[DFT (r2SCAN)] Sc2Ti3Zn2 (space group R3m): electrons per atom (filled shells, Sc 3d) = 2.1, band centre from the Fermi level (filled shells, Sc 3d) = -1.47 eV, electrons per atom (filled shells, Ti 3d) = 3.0, band centre from the Fermi level (filled shells, Ti 3d) = -1.27 eV, electrons per atom (filled shells, Zn 3d) = 9.9, band centre from the Fermi level (filled shells, Zn 3d) = -7.32 eV
[DFT (r2SCAN)] BaAg2F6 (space group C2/c): electrons per atom (filled shells, Ag 4d) = 9.3, band centre from the valence band top (filled shells, Ag 4d) = -2.39 eV, electrons per atom (filled shells, Ba 5p) = 5.9, band centre from the valence band top (filled shells, Ba 5p) = -9.91 eV, electrons per atom (filled shells, F 2p) = 5.7, band centre from the valence band top (filled shells, F 2p) = -2.80 eV